compound; system; method; remark; per-cell infrared absorption intensity for light polarized normal to the surface [km/mol]
bare silicon (001) surface with a 2×1 reconstruction; "band of the bend of SiH bonded to two Cl and Ge (the lower in wavenumber of 2 such; one mode per cell) at the reacting site after the step SiH2Cl2(g) → SiHCl2* + H* (at the two atoms of one dimer (bare Ge and bare Ge)), computational cell 2.4 nm² in area"; DFT-PBEsol; "not checked against measurements; the product may have lower forms"; 76
OH-terminated amorphous SiO₂ (4.1 OH nm⁻²); "band of the rock of CH3 bonded to N (the 3rd highest in wavenumber of 3 such; 4 modes per cell) at the reacting site before the step O-H* + O-Hf(C5H5)(NMe2)2* → (O)2Hf(C5H5)(NMe2)* + HNMe2 (earlier: HfCp(NMe2)3 binds at O-H and loses NMe2 as HNMe2), computational cell 1.5 nm² in area"; rev-vdW-DF2; "not checked against measurements; one small patch, and a learned potential made the glass"; 1.7